Calculated properties

- rhombohedral ordered Zr0.4Ti0.6N (R-3m), +3% biaxial strain parallel to (0001), zero out-of-plane strain: DFT-PBEsol density of states within about 0.2 eV of the Fermi level 0.411 states/eV per atom, energy relative to the unstrained cell 33.49 meV/atom, mean in-plane stress, positive in tension 16.57 GPa
- cubic Li3TlTe3 (Pm-3m), (111) biaxial strain, ε = -0.5%: DFT-PBEsol density of states within about 0.2 eV of the Fermi level 0.440 states/eV per atom
- tetragonal Mg2Cu5 (I4/mmm), (001) biaxial strain, ε = +1.5%: optB88-vdW density of states within about 0.2 eV of the Fermi level 0.327 states/eV per atom
- BAlSb2 (P3m1): PBEsol+D3(BJ) density of states within about 0.2 eV of the Fermi level 0.108 states/eV per atom
- orthorhombic TaNbMo2P4 (Amm2), (001) biaxial strain, ε = +3%: DFT-PBE density of states within about 0.2 eV of the Fermi level 0.521 states/eV per atom, energy relative to the unstrained cell 32.31 meV/atom, mean in-plane stress, positive in tension 11.03 GPa
- trigonal Ni2Co5Pt3 (P3m1): DFT-PBE density of states within about 0.2 eV of the Fermi level 0.906 states/eV per atom, spin polarisation near the Fermi level -53.69 %, largest spin moment on one atom 1.875 μB
- tetragonal Hf2Ag (I4/mmm): DFT-r2SCAN density of states within about 0.2 eV of the Fermi level 0.359 states/eV per atom, mean Fermi velocity 4.984 10⁵ m/s
- Ba2SnPbO6 (P4/mmm): BLYP (remark: doubtful) density of states within about 0.2 eV of the Fermi level 0.197 states/eV per atom
- InAlSe3 (P63/mmc): DFT-PBEsol (remark: doubtful) density of states within about 0.2 eV of the Fermi level 0.018 states/eV per atom
- vanadium aluminum carbide MAX phase (P6_3/mmc): LAK density of states within about 0.2 eV of the Fermi level 0.526 states/eV per atom
- WReO6, ultrathin sheet, biaxially strained in plane by +4.8%: DFT-PBE (remark: doubtful) density of states within about 0.2 eV of the Fermi level 0.267 states/eV per atom
- GeSe2, sheet: DFT-PBE (remark: doubtful) density of states within about 0.2 eV of the Fermi level 0.283 states/eV per atom